DFT results

1. Na2LiTaS4 (P-42m): PBEsol lowest zone-center optical phonon frequency (negative if imaginary) 41.00 cm⁻¹, orientationally averaged electronic relative permittivity εr,∞ 2.520, orientationally averaged refractive index in the long-wavelength limit 1.588, Δn (ne − no) 0.092